According to rev-vdW-DF2, a single Sb atom adsorbed on monolayer 1T-SnS2 (remark: the same calculation in r2SCAN+rVV10 missed its lab check on barriers) has a hopping diffusion barrier in the easiest direction of 0.200 eV. According to RPBE, a lone V ad-atom on Ir(100) (remark: the same calculation in r2SCAN+rVV10 missed its lab check on barriers) has a hopping diffusion barrier in the easiest direction of 1.005 eV and a barrier for exchange with a surface atom of 1.070 eV. According to r²SCAN+rVV10, Mn/Ta(110) (single adatom, 3% biaxial compression) (remark: not checked against measurements) has a hopping diffusion barrier in the easiest direction of 0.225 eV. At the GGA-PBEsol level, Mo/Al(111) (single adatom, 3% biaxial compression) (remark: not checked against measurements; the adatom is metastable, as it's lower once it enters or rearranges the surface; functionals disagree on its spin) shows a hopping diffusion barrier in the easiest direction of 0.441 eV and a barrier for exchange with a surface atom of 0.909 eV. According to RPBE, a lone N ad-atom on Nb(110) (remark: the same calculation in r2SCAN+rVV10 missed its lab check on barriers) has a hopping diffusion barrier in the easiest direction of 1.040 eV. At the HSE06//r²SCAN+rVV10 level, a single Zr adatom on bare anatase TiO2(101) (remark: the same calculation in r2SCAN+rVV10 missed its lab check on barriers; the adatom is metastable, as it's lower once it enters or rearranges the surface; the program warned about an electronic state) shows a hopping diffusion barrier in the easiest direction of 1.568 eV. According to RPBE, a lone Os ad-atom on Ru(10-10) (remark: the same calculation in r2SCAN+rVV10 missed its lab check on barriers; functionals disagree on its spin; the slab's magnetism may be an artefact) has a hopping diffusion barrier in the easiest direction of 0.564 eV, a hopping diffusion barrier in the second easiest direction of 1.095 eV and a barrier for exchange with a surface atom of 1.498 eV. At the GGA-PBEsol level, a single Ag adatom on Cu(110) under 1.5% of biaxial compression (remark: not checked against measurements) shows a hopping diffusion barrier in the easiest direction of 0.303 eV, a hopping diffusion barrier in the second easiest direction of 1.025 eV and a barrier for exchange with a surface atom of 0.390 eV. According to GGA-PBEsol, a single Ni adatom on Si(111), with one F on each top Si atom (remark: the same calculation in r2SCAN+rVV10 missed its lab check on barriers; it lies within the top layers, so is no ordinary adatom; the saddle lies beneath the surface; an idealized termination) has a hopping diffusion barrier in the easiest direction of 0.146 eV. According to r²SCAN+rVV10, a lone Ni ad-atom on Au(111) (remark: this method missed its lab check on barriers) has a hopping diffusion barrier in the easiest direction of 0.108 eV and a barrier for exchange with a surface atom of 0.684 eV. According to r²SCAN+rVV10, a lone S ad-atom on Mo(100) (remark: this method missed its lab check on barriers; the slab's magnetism may be an artefact) has a hopping diffusion barrier in the easiest direction of 1.002 eV. At the RPBE level, a single rhodium adatom on rhodium (111) with a quarter-monolayer sulfur coverage (remark: not checked against measurements; the added element's arrangement is assumed) shows a hopping diffusion barrier in the easiest direction of 0.532 eV. According to rev-vdW-DF2, an isolated Y adatom on NH-terminated TiN(111) (1 ML NH on the sites of the next N layer) (remark: the same calculation in r2SCAN+rVV10 missed its lab check on barriers; it has partly or wholly broken a bond of the surface; an idealized termination) has a hopping diffusion barrier in the easiest direction of 1.318 eV. At the GGA-PBEsol level, a lone Pb ad-atom on W(110) (remark: the same calculation in r2SCAN+rVV10 missed its lab check on barriers) shows a hopping diffusion barrier in the easiest direction of 0.327 eV. At the r²SCAN+rVV10 level, a single Ni adatom on monolayer MoS2 under 3% of biaxial tension (remark: this method missed its lab check on barriers) shows a hopping diffusion barrier in the easiest direction of 0.817 eV. At the r²SCAN+rVV10 level, a W adatom on bare TiC(100) (remark: this method missed its lab check on barriers) shows a hopping diffusion barrier in the easiest direction of 1.272 eV.